First-principles data

[DFT-r2SCAN] PtMnLi (space group P4/mmm, no. 123): largest atom-resolved magnetic moment = 4.08 μ_B, μ0M = 0.00 T, Fermi-level spin polarization magnitude = 0.00 %, energy change from FM to the most stable non-FM ordering = -159 meV per magnetic atom
[DFT-r2SCAN] Co₅Mo₆Si₇ (space group C2/m, no. 12), (312̄) slab, no spin: surface energy per unit area = 2.66 J m-2
[DFT-r2SCAN] TiAl₄O₈ (space group R3̄m, no. 166), (112̄6) slab (remark: perhaps lowered by a distortion): surface energy per unit area = 0.89 J m-2
[r2SCAN+rVV10] CoSb₂Te₅ (space group P3̄m1, no. 164): E_f = -0.02 eV atom⁻¹
[r2SCAN+DMFT at 600 K with a fixed double counting, paramagnetic] SnMn₃Nb₂ (space group P6₃/mmc, no. 194), double counting: fixed, bands: r2scan, kelvin: 600: DMFT gap in the paramagnetic phase = 0.0 eV, maximum persistent local magnetic moment along one axis in the paramagnetic state (DMFT) = 0.86 μ_B, maximum instantaneous local moment along a single axis (DMFT) = 2.12 μ_B
[DFT-r2SCAN] MoAl₂O₆ (space group P4₂/mnm, no. 136), no spin: V/N = 9.6 Å³ per atom
[DFT-r2SCAN] CrY₆Ge (space group P4̄, no. 81): V/N = 28.9 Å³ per atom
[r2SCAN+U] CuNi2PtO5 (space group Imma) (remark: the magnetic order is undecided): largest atom-resolved magnetic moment = 1.67 μ_B, μ0M = 0.06 T, Fermi-level spin polarization magnitude = 100 %